DFT results

ScZrN2 (R-3m), (11-20) surface, 11.2 Å film by HISS (remark: doubtful) -> density of states within about 0.2 eV of the Fermi level 0.282 states/eV per atom
GaSe, As substitutional on Se (As_Se) in a sheet, 1 in 18 by DFT-r2SCAN -> electron affinity 5.41 eV
TiCr2Ag2Se6 (P-31m, #162), (10-10)-oriented surface, 5.4 Å film by DFT-r2SCAN -> surface energy 0.85 J/m2
RhRu2 (P-3m1, #164), neutral Ru-on-Rh antisite (Ru_Rh), 54-atom cell, Rh-rich by DFT-PBEsol -> formation energy -0.03 eV
ZrAuInSn (Pmmm), neutral Zr-on-Au antisite, 32-atom cell, from the pure elements by MACE-MPA-0 (machine-learned potential) -> formation energy 0.65 eV
Cu2ZnGeTe4 (I-4), Re substituting for Cu (site 2 of 2), 1 in 8 by MACE-MPA-0 (machine-learned potential) -> substitution energy 2.65 eV
CoCrP (Pnma, #62), (010)-oriented surface, 7.0 Å film by DFT-r2SCAN (remark: doubtful: it includes the strain energy of another functional's geometry) -> surface energy 2.21 J/m2
ZnRh3Cr2 (P4/mmm, #123), (101)-oriented surface, 11.3 Å film by DFT-PBEsol (remark: doubtful) -> magnetic moment 0.41 μB/atom
Sr2Ir2GaSi (P4mm) by AM05 -> density of states within about 0.4 eV of the Fermi level 0.482 states/eV per atom
U2Ni2In (P4/mbm) by PET-OMat-S (machine-learned potential) -> formation energy -0.07 eV/atom
Ta3Mn (Pm-3n), neutral Mn-on-Ta antisite, 32-atom cell, Mn-rich by MACE-MPA-0 (machine-learned potential) -> formation energy 0.38 eV
Ca5MgTe6 (C2/m) by DFT-PBEsol -> theoretical band gap 1.45 eV
Li8N2Te (I4_1md, #109), Se substitutional on Te (Se_Te), 1 in 4 by HISS -> theoretical widest gap near the Fermi level 3.805 eV, theoretical gap between filled and empty levels 3.805 eV
Mo5Nb2Ta (I4/mmm, #139) by PET-MAD-S 1.6 (machine-learned potential) (remark: without LO-TO splitting) -> highest zone-center phonon 234 cm-1
GaCrMg14 (P-6m2, #187) by v2-sregTM -> density of states within about 0.4 eV of the Fermi level 0.388 states/eV per atom, spin polarisation near the Fermi level -7.70 %, largest spin moment on one atom 3.817 μB
Ir5NbTa3 (Imm2, #44) by DFT-HSE06 -> theoretical band gap 0.00 eV